1. wurtzite ZnO with 66.7% Mg on the cation sublattice, (0001)-oriented film at -1% biaxial strain, single Mg32Zn16O48 special quasirandom structure: GGA-PBEsol (remark: not checked against measurements) static dielectric constant perpendicular to c at fixed strain 6.59, ε_∥(0) for E ∥ c at fixed strain 7.63
2. wurtzite Al0.75Sc0.25N with Y on 16.7% of the cation sites, (0001) film at +3% biaxial strain, one quasi-random Al28Sc12Y8N48 cell: r²SCAN+rVV10 (remark: not checked against measurements) static dielectric constant perpendicular to c at fixed strain 10.94, ε_∥(0) for E ∥ c at fixed strain 17.16
3. wurtzite GaN with Li on 4.17% of the cation sites and Nb on 4.17% of the cation sites, stress-free, one quasi-random Ga44Li2Nb2N48 cell: r²SCAN+rVV10 (remark: not checked against measurements) static dielectric constant perpendicular to c at fixed strain 10.19, ε_∥(0) for E ∥ c at fixed strain 11.63
4. wurtzite GaN with 8.33% In on the cation sublattice, (0001)-oriented film at 0% biaxial strain, single Ga44In4N48 special quasirandom structure: GGA-PBEsol (remark: not checked against measurements) static dielectric constant perpendicular to c at fixed strain 10.44, ε_∥(0) for E ∥ c at fixed strain 11.57
5. cation-deficient wurtzite Al0.75Sc0.25N with 2.08% of cation sites vacant to compensate O on 6.25% of anion sites, (0001)-oriented film at +2% biaxial strain, single Al35Sc12N45O3 special quasirandom structure: DFT-LDA (remark: not checked against measurements) static dielectric constant perpendicular to c at fixed strain 9.49, ε_∥(0) for E ∥ c at fixed strain 13.27
6. Zn/Zr co-substituted wurtzite AlN with cation-site fractions of 16.7% Zn and 16.7% Zr, (0001)-oriented film at +1% biaxial strain, single Al32Zn8Zr8N48 special quasirandom structure: r²SCAN+rVV10 (remark: not checked against measurements) static dielectric constant perpendicular to c at fixed strain 10.22, ε_∥(0) for E ∥ c at fixed strain 14.36
7. wurtzite Al0.67Sc0.33N with 16.7% La on the cation sublattice, (0001)-oriented film at -1% biaxial strain, single Al24Sc16La8N48 special quasirandom structure: r2SCAN meta-GGA (remark: not checked against measurements) static dielectric constant perpendicular to c at fixed strain 13.56, ε_∥(0) for E ∥ c at fixed strain 16.43
8. Zn/Si co-substituted wurtzite GaN with cation-site fractions of 4.17% Zn and 4.17% Si, 0 GPa, Ga44Zn2Si2N48 quasirandom supercell, single configuration: r2SCAN meta-GGA (remark: not checked against measurements) static dielectric constant perpendicular to c at fixed strain 9.69, ε_∥(0) for E ∥ c at fixed strain 10.70
9. Mg/Ge co-substituted wurtzite AlN with cation-site fractions of 16.7% Mg and 16.7% Ge, 0 GPa, Al32Mg8Ge8N48 quasirandom supercell, single configuration: HSE06 hybrid DFT static dielectric constant perpendicular to c at fixed strain 8.17, ε_∥(0) for E ∥ c at fixed strain 9.39
10. wurtzite Ga0.75Sc0.25N with 16.7% In on the cation sublattice, 0 GPa, Ga28Sc12In8N48 quasirandom supercell, single configuration: HSE06 hybrid DFT (remark: not checked against measurements) static dielectric constant perpendicular to c at fixed strain 10.34, ε_∥(0) for E ∥ c at fixed strain 12.32
11. wurtzite AlN with Ca on 16.7% of the cation sites and Zr on 16.7% of the cation sites, (0001) film at -2% biaxial strain, one quasi-random Al32Ca8Zr8N48 cell: GGA-PBEsol (remark: not checked against measurements) static dielectric constant perpendicular to c at fixed strain 10.81, ε_∥(0) for E ∥ c at fixed strain 13.08
12. wurtzite ZnO with 25% Cd on the cation sublattice, (0001)-oriented film at -1% biaxial strain, single Zn36Cd12O48 special quasirandom structure: r²SCAN+rVV10 (remark: not checked against measurements) static dielectric constant perpendicular to c at fixed strain 9.59, ε_∥(0) for E ∥ c at fixed strain 10.36